Simulation summary

crystal	system	functional	remark	reaction enthalpy at 298 K [eV]
the reaction MoO2I2(g) + 3 CH3CH(CH3)OH(g) → Mo(s) + 3 CH3C(CH3)O(g) + 2 H2O(g) + 2 HI(g)	-	ωB97M(2) with measured sublimation enthalpies	the same calculation in ωB97M-V missed its lab check	1.82
reaction Ru(acac)3(g) + 3/2 CH3OH(g) → Ru(s) + 6 C2H4(g) + 3 CO2(g) + 3/2 HCHO(g)	acac: acetylacetonate	ωB97M(2) with measured sublimation enthalpies	the same calculation in ωB97M-V missed its lab check	3.82
reaction Rh(CH2CHCH2)3(g) + 9 (CH3)2NNH2(g) → Rh(s) + 9 CH3NCH2(g) + 9 HCN(g) + 33/2 H2(g)	-	ωB97M(2) with measured sublimation enthalpies	the same calculation in ωB97M-V missed its lab check	10.74
deposition of Ir(s) from IrF<sub>6</sub>(g) and 3/2 SiH<sub>4</sub>(g), releasing 3/2 SiF<sub>4</sub>(g) and 3 H<sub>2</sub>(g)	-	ωB97M(2) with measured sublimation enthalpies	the same calculation in ωB97M-V missed its lab check	-15.05